[derived from r2SCAN and from harmonic phonons (PBEsol)] 1T-Li2NiO2: volumetric heat capacity at 298 K (PBEsol, harmonic approximation) = 3.71 MJ/(m³·K)